First-principles data

- monoclinic ZrO2, Cl atom occupying an O lattice site next to an Al atom occupying a Zr lattice site, charge -1, spin 1/2, on the O site with 3 Zr at a mean 2.09 Å, about C1 symmetry, nucleus: Cl with 1 Al at 2.33 Å and 2 Zr at 2.52 to 2.53 Å, part of the defect, 2.52 Å from the atom with the most spin: HSE06 (remark: the isotropic part lacks core polarization; in a test radical the isotropic part was over 25% off the all-electron value) principal ³⁵Cl hyperfine value (smallest in size) 0.69 MHz, principal ³⁵Cl hyperfine value (middle in size) -0.83 MHz, principal ³⁵Cl hyperfine value (largest in size) -1.27 MHz